First-principles data

When SrPb2In2O8 (P21/m) is calculated with r²SCAN, the magnetic moment is 0.0 μB per atom.
We ran r²SCAN+U on Co2Ge3SbO12 (Cmm2, No. 35) and found that its bulk modulus is 235 GPa.
We ran r²SCAN on the (10-1) surface of Cu2IrO5 (C2/c) and found that its surface energy is 0.9 J/m².
When Cu8Ge3 (C2/m, No. 12) is calculated with r²SCAN, the volume is 13 Å³ per atom.